Simulation summary

Crystal & Symmetry & Case & Theory & RMS displacement of Li along one axis at 298 K (r2SCAN) [Å] \\
\hline
LiSbTeO6 & P-31c & element: Li & r²SCAN, harmonic & 0.203 \\